{"formula": "AlP (F-43m) with Ge replacing 1.56% of the P atoms (3.8×10²⁰ cm⁻³)", "case": "without spin-orbit coupling, r2SCAN cell size and shape kept as before doping, periodically spaced neutral dopants, local point group 3m", "xc": "LAK on r2SCAN geometries", "remark": "not checked against measurements; another form is close in energy, and other methods may prefer it; the valence band edge is ill-defined", "shift on doping of the fourth-lowest level into which the valence band edge splits (majority spin) [eV]": 0.234, "spectral weight of the fourth-lowest level into which the valence band edge splits (majority spin) [%]": 29}